Q: What does rev-vdW-DF2//r2SCAN+rVV10 give for a neutral In atom on Ge's site in H-covered Ge(001)-2×1 (1.28 nm² cell) (remark: r2SCAN+rVV10 missed its lab check)?
A: The segregation energy from the ninth atomic layer to the sixth atomic layer (negative if favourable) is 0.00 eV and the segregation energy from the ninth atomic layer to the top atomic layer, with that site's H gone to the gas as ½ H2 (negative if favourable) is -0.05 eV.